DFT results

Q: What does r2SCAN+U give for Zn2NiF6 (C2/m)?
A: The maximum spin moment within an atomic sphere is 1.74 μB.